First-principles data

When PdSi (Pnma) (0.2 at.% excess Si) is calculated with PBEsol + transition-state theory with r²SCAN vibrations (remark: the same calculation in r2SCAN missed its lab check on diffusion in compounds; a lower path may exist), the -d ln D/d(1/kBT) at 300 °C, D being the net-transport (not tracer) diffusivity of Pd along b is 1.51 eV, the log10 of the mass-transport (non-tracer) diffusion coefficient of Pd along the b axis in cm²/s at 100 °C is -25.2, the log10 of the mass-transport (non-tracer) diffusion coefficient of Pd along the b axis in cm²/s at 300 °C is -18.6 and the log10 of the mass-transport (non-tracer) diffusion coefficient of Pd along the b axis in cm²/s at 400 °C is -16.5.
We ran r²SCAN + transition-state theory with r²SCAN vibrations on palladium silicide (P-62m, no. 189) (0.2 at.% Pd-rich) (remark: this method missed its lab check on diffusion in compounds; may not be converged with the cell's size; the crystal distorts easily, so it may depend on the cell; a lower path may exist) and found that its local Arrhenius slope −kB ∂ln D/∂(1/T) at 300 °C for net-transport, non-tracer D of Pd along c is 0.72 eV and its activation volume for net-transport (non-tracer) diffusion of Pd along the c axis is 0.14 atomic volumes.